DFT results

crystal, symmetry, theory, electronic density of states near the Fermi level (within about 0.2 eV) [states/eV per atom]
CaPdAgSn2, I-4m2, DFT-r2SCAN, 0.452